HSEsol gives the (010) facet of monoclinic TaV₅C₆ [C2/m] (13.3 Å thick layer) a DOS within ~0.2 eV of EF of 0.312 states/eV per atom.
r2SCAN meta-GGA predicts that the (10-10) surface of Mo2Zn [P-3m1] (7.7 Å film) has a DOS within ~0.2 eV of EF of 0.847 states/eV per atom.
DFT (PBEsol) predicts that the (10-11) facet of rhombohedral InAu₃Sn₃ [R-3] (13.1 Å thick layer) has a DOS within ~0.2 eV of EF of 0.421 states/eV per atom.
r2SCAN+SOC gives the (001) facet of orthorhombic Au₂GeSb [Pmmn] (14.8 Å thick layer) (remark: doubtful) a DOS within ~0.2 eV of EF of 0.419 states/eV per atom.
DFT (PBEsol) gives the (001) facet of tetragonal BaCaPt [P4/nmm] (16.1 Å thick layer) a DOS within ~0.2 eV of EF of 0.393 states/eV per atom.
DFT (PBEsol) gives tetragonal Mg₂NiAg [P4/mmm] a DOS within ~0.2 eV of EF of 0.458 states/eV per atom, an avg. Fermi velocity vF of 6.355 10⁵ m/s, a Hill shear modulus of 33.63 GPa, a Hill-averaged Young's modulus of 88.87 GPa, an elastic stiffness constant C11 of 108.8 GPa and an elastic stiffness constant C12 of 67.99 GPa.
DFT (PBEsol) predicts that the (0001) facet of hexagonal Ag₃In [P6₃/mmc] (9.5 Å thick layer) has a DOS within ~0.2 eV of EF of 0.357 states/eV per atom.
DFT (PBEsol) gives a (100) slab of Mg₂LaSnGe (ca. 9 Å thick, outermost magnesium exchanged for cadmium) (remark: doubtful) a DOS within ~0.2 eV of EF of 0.477 states/eV per atom.